First-principles data

According to r²SCAN, the recoil ejection of F from the surface of (110) surface of aluminum, initially bare, with 8.9 fluorine atoms added per square nanometer (F recoil perpendicular to and away from the surface, outermost site, 1 F–Al surface bond, cell area 0.90 nm², 0 K) (remark: this method missed its lab check on differences between elements' cohesive energies) has a frozen-atom removal energy (to take neutral F far away with every atom frozen) of 7.12 eV.

According to optB86b-vdW on r2SCAN geometries, Cd at the Si position in trimolybdenum silicide (Mo₃Si) (Pm-3n) (element-rich limits at μ_i = μ_i(pure element) or where a vacancy formation energy reaches zero, other compounds neglected) (remark: not checked against measurements) has a solution energy (Mo-rich, Cd from bulk Cd) of 1.30 eV and a solution energy (Si-rich, Cd from bulk Cd) of 2.52 eV.

According to PBEsol on HSE06 geometries, interstitial Rh in sapphire (alumina) (charge 0, spin 1/2, about C1 symmetry, nucleus: Rh with 5 O at 2.03 to 2.41 Å and 1 Al at 2.16 Å, part of the defect and with the most spin) has a net spin on the atom (in its Voronoi cell) of 0.739 electrons.

According to ωB97X-D3(BJ), the product complex of the gas-phase abstraction SiH(N(CH3)2)3 + F → Si(N(CH3)2)3 + HF (doublet) has an entropy at 298 K and 1 bar relative to the separated reactants of -104.3 J/(mol K), a total Hirshfeld charge on the first reactant's atoms of 0.29 e and a net spin population on the first reactant's atoms of 1.00.